Within r2SCAN+rVV10, Ge1 Sn1 Te2 in #6 is found to have a G-modulus of 23 GPa and a Young's modulus of elasticity of 57 GPa.